DFT results

TiSn₃S₄Te₂Se₂ [C2/m]; TPSS (remark: doubtful: it includes the strain energy of another functional's geometry); energy of mixing from TiSn3S4Te4 and TiSn3S4Se4 in the C2/m structure -2.772 meV/atom